Calculated properties

1. monoclinic O<sub>9</sub>P<sub>3</sub>V (space group No. 9): PBE+U net magnetization 0.2 μB per atom
2. NiCl<sub>2</sub> (nickel chloride), isolated sheet: HSEsol net magnetization 0.7 μB per atom
3. monoclinic W<sub>4</sub>FeNiP<sub>6</sub> (tungsten iron nickel phosphide) (space group No. 12): PBE net magnetization 0.0 μB per atom
4. orthorhombic Cu<sub>2</sub>FeSnS<sub>4</sub> (copper iron tin sulfide) (space group No. 42), applied [010]–[100] shear of +1.12%: PBEsol net magnetization 0.0 μB per atom